DFT results

formula	space group	case	theory	remark	result
fluorinated wurtzite ZnO(10-10), with 11.9 F per nm²	-	reacted HCOOH (split into CHO2 (on Zn) and H (on O)), adsorption density 0.75 nm⁻²	r2SCAN on r2SCAN+rVV10 geometries	the surface is metastable, as it has a lower form; other products may be lower	E_vac(with adsorbate) − E_vac(without adsorbate) -0.42 eV
α-cristobalite SiO₂(101) with single silanols (one OH per surface Si) at 4.9 per nm²	-	reaction O-AlMeCl* + H2O + H2O → O-AlCl(OH)* + CH4 + H2O (co-reactant's ligand exchange; following O-H* + AlMe2Cl → O-AlMeCl* + CH4; the grafted Al is bonded to one O and one OH of the surface), lateral cell area of 1.63 nm²	HSE06-D3(BJ)//r2SCAN+rVV10	r2SCAN+rVV10 missed its lab check on barriers	transition-state energy relative to the adsorbed state 1.08 eV; transition-state energy relative to the separated reactants -0.62 eV; reverse activation barrier measured from the adsorbed final state 1.77 eV; overall activation energy, largest rise from any state to a later one, with desorption included 1.71 eV
clean W(110)	-	reaction Mo(C6H6)2 → C12H11Mo* + H* (by C-H scission) at a full inhibitor layer of acetic acid (bound by AcOH → C2H3O2* + ½ H2; 7.4 per nm²), less one molecule per cell,, surface cell area 1.48 nm², p = 10 Pa	transition-state theory on optB88-vdW//r2SCAN+rVV10	not checked against measurements; a higher saddle may lie on the way; a lower path may exist; a spectator ligand has slipped on or left its metal; with estimated vibrations	log10 of the forward rate constant from the adsorbed state (s⁻¹) at 250 °C -27.5
otherwise H-covered Si(001)-2×1	-	reaction SiCl2(g) → SiCl2* (addition to dangling bonds; the Si atom bridges the two sites) at the two atoms of one dimer (bare Ge and bare Ge), 2.36 nm² cell	RPBE//r2SCAN+rVV10	not checked against measurements; one of the step's bonds has already formed	pre-reaction adsorption energy, negative when bound -0.43 eV
amorphous indium-gallium oxide (1:1 In:Ga)	-	Ga atom (bonded to 5 O at 1.88 to 1.98 Å), pristine structure from quench run 1	LAK on r2SCAN geometries	such values missed their lab check; a learned potential made the glass	gallium-71 quadrupolar coupling C_Q 7.6 MHz
hexagonal La₂O₃	P-3m1	Ni(La) defect, most favourable atomic arrangement for each defect charge	HSE06	not checked against measurements	relaxation volume of the defect with charge -1, electron chemical potential at the VBM -1.3 Å³; relaxation volume for q = -1, E_F at the CBM -2.2 Å³
isolated neutral N–Ca atom pair	-	classical trajectories on the repulsive branch of the lowest potential curve found, at the stated c.m. energy	scalar-relativistic LDA	not checked against measurements	diffusion cross-section Q⁽¹⁾ at E = 100 eV 1.98 Å²
amorphous InGaZnO_x (In/Ga/Zn molar ratio 1/3/2)	-	Zn atom (bonded to 4 O; 2.77 Å from the defect) at an O vacancy holding one H (charge -1; as H on metal; the missing O was bonded to 1 Ga and 3 Zn; nearest metals Ga at 1.6 Å, Zn at 1.6 Å, Ga at 2.0 Å, Ga at 3.2 Å and Ga at 3.3 Å)	r2SCAN	not checked against measurements; a learned potential made the glass; it may ionize in a larger cell; metals trap two of the electrons, and in HSE06 such forms are almost never as stable as charge +1; without the cell's charged background, about 0.2 eV higher per unit of positive charge; with the core hole its sign may differ	Zn 1s BE shift (initial state only) vs. mean Zn BE of the defect-free film 0.56 eV; change in the atom's initial-state Zn 1s binding energy on introducing the defect 0.02 eV
RhCl(PF₃)₂(ads) → RhCl(PF₃)(ads) + PF₃(ads) on Si-covered Rh(111), initial Si coverage 10.2 atoms nm⁻²	-	lateral cell area: 1.57 nm²	harmonic transition-state theory on rev-vdW-DF2	this method missed its lab check on clean surfaces' barriers; the surface itself rearranges; only an estimate, as no saddle converged; may be too fast, as any rise to the separated fragments isn't counted	log10 of the reaction probability per incident gas molecule at 300 °C 0.0
clean Ru(0001)	-	C atom (bonded to 3 H and O) of intact adsorbed MeOH, adsorption density 0.99 nm⁻²	r2SCAN ΔSCF on r2SCAN+rVV10 geometries	-	BE(C 1s) relative to the Fermi edge with single-line experimental calibration 286.24 eV
Cu adatom (single) on Cu(111), top layer Cu_3Co in composition	-	-	r2SCAN+rVV10	this method missed its lab check on metal adatoms; the added element's arrangement is assumed	adsorption energy relative to the free atom (negative = bound) -3.274 eV
amorphous indium-zinc oxide (1:3 In:Zn)	-	O atom (bonded to 4 Zn; 3.63 Å from the defect) at an O vacancy (charge +2; the missing O was bonded to 1 In and 3 Zn; nearest metals Zn at 1.9 Å, In at 2.6 Å, Zn at 2.7 Å, Zn at 2.7 Å and Zn at 3.1 Å)	r2SCAN	not checked against measurements; a learned potential made the glass; without the cell's charged background, about 0.2 eV higher per unit of positive charge; with the core hole its sign may differ	O 1s BE shift (initial state only) vs. mean O BE of the defect-free film -0.41 eV; change in the atom's initial-state O 1s binding energy on introducing the defect 0.13 eV